## orthorhombic PbHoCuSe₃ [Pnma, orthorhombic]
r2SCAN+rVV10 results
ρ: 7.89 g cm⁻³
ΔE vs. competing phases: -19 meV per atom
measured: PbHoCuSe3 (orthorhombic): density 7.827 g/cm³ (X-ray)